r²SCAN+rVV10 gives Zr₆Ba₂BCl₁₇ (I4/m) an rms thermal displacement of Cl atoms parallel to c at 298 K of 0.127 Å and an rms vibrational amplitude of chlorine in a direction perpendicular to c at 298 K of 0.137 Å.
r²SCAN predicts that Dy₂SrO₄ (Pnma) has an rms displacement u_rms of Sr along [100] at T = 298 K of 0.081 Å, a square root of the b-axis mean-square displacement of Sr at 298 K of 0.078 Å, an rms thermal displacement of Sr atoms parallel to c at 298 K of 0.081 Å, an rms displacement u_rms of Dy along [100] at T = 298 K of 0.068 Å, a square root of the b-axis mean-square displacement of Dy at 298 K of 0.059 Å and an rms thermal displacement of Dy atoms parallel to c at 298 K of 0.065 Å.
r²SCAN+U gives MnBa₂B₆O₁₂ (R3̄) an rms thermal displacement of Ba atoms parallel to c at 298 K of 0.106 Å, an rms vibrational amplitude of barium in a direction perpendicular to c at 298 K of 0.089 Å, an rms thermal displacement of Mn atoms parallel to c at 298 K of 0.098 Å, an rms vibrational amplitude of manganese in a direction perpendicular to c at 298 K of 0.087 Å, an rms thermal displacement of B atoms parallel to c at 298 K of 0.112 Å and an rms vibrational amplitude of boron in a direction perpendicular to c at 298 K of 0.082 Å.
r²SCAN+U predicts that La4MnSi3O13 (P63) has an rms thermal displacement of La atoms parallel to c at 298 K of 0.068 Å, an rms vibrational amplitude of lanthanum in a direction perpendicular to c at 298 K of 0.073 Å, an rms thermal displacement of Mn atoms parallel to c at 298 K of 0.074 Å, an rms vibrational amplitude of manganese in a direction perpendicular to c at 298 K of 0.091 Å, an rms thermal displacement of Si atoms parallel to c at 298 K of 0.069 Å and an rms vibrational amplitude of silicon in a direction perpendicular to c at 298 K of 0.066 Å.
r²SCAN+U+rVV10 gives VLiCl₄ (P1̄) an rms displacement u_rms of Li along [100] at T = 298 K of 0.145 Å, a square root of the b-axis mean-square displacement of Li at 298 K of 0.150 Å, an rms thermal displacement of Li atoms parallel to c at 298 K of 0.197 Å, an rms displacement u_rms of V along [100] at T = 298 K of 0.096 Å, a square root of the b-axis mean-square displacement of V at 298 K of 0.107 Å and an rms thermal displacement of V atoms parallel to c at 298 K of 0.127 Å.
r²SCAN+U gives TiGeMoO₆ (P3̄1c) an rms thermal displacement of Ti atoms parallel to c at 298 K of 0.082 Å, an rms vibrational amplitude of titanium in a direction perpendicular to c at 298 K of 0.063 Å, an rms thermal displacement of Ge atoms parallel to c at 298 K of 0.067 Å, an rms vibrational amplitude of germanium in a direction perpendicular to c at 298 K of 0.056 Å, an rms thermal displacement of Mo atoms parallel to c at 298 K of 0.052 Å and an rms vibrational amplitude of molybdenum in a direction perpendicular to c at 298 K of 0.055 Å.
r²SCAN+U gives MoNiF₆ (R3̄) an rms thermal displacement of Ni atoms parallel to c at 298 K of 0.083 Å, an rms vibrational amplitude of nickel in a direction perpendicular to c at 298 K of 0.090 Å, an rms thermal displacement of Mo atoms parallel to c at 298 K of 0.077 Å, an rms vibrational amplitude of molybdenum in a direction perpendicular to c at 298 K of 0.083 Å, an rms thermal displacement of F atoms parallel to c at 298 K of 0.121 Å and an rms vibrational amplitude of fluorine in a direction perpendicular to c at 298 K of 0.114 Å.
r²SCAN+rVV10 predicts that PbSr₄I₄ (C2/m) has an rms displacement u_rms of Sr along [100] at T = 298 K of 0.145 Å, a square root of the b-axis mean-square displacement of Sr at 298 K of 0.132 Å, an rms thermal displacement of Sr atoms parallel to c at 298 K of 0.140 Å, an rms displacement u_rms of Pb along [100] at T = 298 K of 0.135 Å, a square root of the b-axis mean-square displacement of Pb at 298 K of 0.115 Å and an rms thermal displacement of Pb atoms parallel to c at 298 K of 0.126 Å.